Simulation summary

formula	space group	system	method	remark	result
Se2 Ti3	I4/mmm	-	r2SCAN+rVV10	-	calculated band gap of the monolayer 0.00 eV
ScRh4In3	I4/mmm	(100) surface, ending in ScRh4In3 over ScRh4In3	r²SCAN	-	surface relaxation Δz of the outer Rh atoms (relative to the slab center, outward positive) -0.16 angstrom; surface relaxation Δz of the outer Sc atoms (relative to the slab center, outward positive) -0.03 angstrom
enargite-type Cu<sub>3</sub>SbS<sub>4</sub>	-	S<sub>i</sub> center, in the growth that favours it most	r2SCAN with HSE06 band edges	further charges may be stable	defect formation energy at mid-gap 1.48 eV
GdScS3	Pnma	(100) surface, ending in 2 S over Gd	r²SCAN	-	surface relaxation Δz of the outer S atoms (relative to the slab center, outward positive) -0.20 angstrom
4H-SiC	-	(O<sub>i</sub>–N<sub>i</sub>) defect complex	r²SCAN	N_i–O_i can rearrange into a lower defect; at or just beyond a band edge in HSE06	(-1/-3) transition level above the valence band 2.64 eV
In<sub>x</sub>La<sub>1−x</sub>P (x = 0.964)	F-43m	chemically disordered alloy	r2SCAN+rVV10	-	formation energy from the elements -0.4 eV/atom
andalusite (Al<sub>2</sub>SiO<sub>5</sub>)	-	(101) surface plane, terminated by O over O and AlSi, from the bulk band edges	r²SCAN	-	ionization potential (IP) 8.1 eV
O3 Sn2	R-3	C<sub>O</sub> center	r2SCAN+rVV10 with HSE06 band edges	-	unpaired-spin count for q = -1 1; unpaired-spin count for q = -2 0.00
Ir1 O9 V3	C2/c	vanadium interstitial, in the growth that favours it most	r2SCAN with HSE06 band edges	-	defect formation energy at mid-gap 3.53 eV
Sc<sub>2</sub>Te<sub>0.75</sub>Se<sub>2.25</sub>	Fddd	chemically disordered alloy	r2SCAN+rVV10	-	mixing energy 16.0 meV per atom; regular solution parameter Ω 0.142 eV per shared site; calculated density 4.77 g/cm3; relative volume deviation from Vegard's law 0.3 %
Co1 O10 P2 Ti2(100) surface	P2<sub>1</sub>/c	terminated by a half-occupied layer of Co over O, from the bulk band edges	r2SCAN+U	-	ionization potential (IP) 7.4 eV
brannerite-type ZnV<sub>2</sub>O<sub>6</sub>	-	self-trapped hole (STH)	r²SCAN	-	energy gain upon self-trapping 0.05 eV; trap level above the valence band edge 0.58 eV; energy cost of the lattice distortion 0.53 eV